Computed values

Compound, Space group, Functional, Re εr at 633 nm wavelength, Im(ε) at 633 nm
Ga3AuY2, #69, r2SCAN, -3.8, 18
AuLaSrGe, #216, r2SCAN, 5.8, 22
BaRh3Zn2, P6/mmm, r2SCAN, -9.4, 16
L21 InCu2Tm, -, r2SCAN, 0.30, 17
NiRu4Ir5, P4/mmm, r2SCAN, -22, 41
SnIn3Au4, #139, r2SCAN, -31, 22
ZnPd6Sr2As, #12, r2SCAN, 3.1, 19
Hg4Pd, #229, r2SCAN, -13, 11
Cu8CaP4, #87, r2SCAN, 8.4, 13
AgCuYLa, #216, r2SCAN, -5.1, 8.6
Ga3Zn7, #12, r2SCAN, -19, 41
Pt2RhGe3, #167, r2SCAN, -7.6, 14
PtRhGe2, #26, r2SCAN, 13, 19
IrZn2, Cmcm, r2SCAN, 0.77, 21
Au3AgMg4Sr2, #115, r2SCAN, -15, 10
In3Pt3Sr, #176, r2SCAN, -6.8, 15
Ga5Zn4Ag, #12, r2SCAN, -33, 31
Pt2RhSc3, #65, r2SCAN, -7.1, 7.9
Ir2LaSi2N, #139, r2SCAN, 7.2, 8.7
SrCuAu11, C2/m, r2SCAN, -10, 9.8
Sr2Ag4InGe3, P-4m2, r2SCAN, -9.2, 8.5
In2Au2AgMgY3, #38, r2SCAN, -3.9, 19
SrSi, Pnma, r2SCAN, 14, 14
Sr2MgZn3, Fmmm, r2SCAN, -9.6, 6.0
Hf3Ni20B6, Fm-3m, r2SCAN, -2.9, 23
AlTiNi2, #225, r2SCAN, 9.8, 15
Ti3PdTe6, #148, r2SCAN, 3.7, 12
Pt2PdSr, #166, r2SCAN, -8.5, 24
RuCo2Mn, #123, r2SCAN, 1.4, 51
Sr2IrO4, I41/acd, r2SCAN, 6.3, 0.96
Nb4VB6, Cmmm, r2SCAN, 1.7, 21
Al2AuFe, #123, r2SCAN, -1.6, 20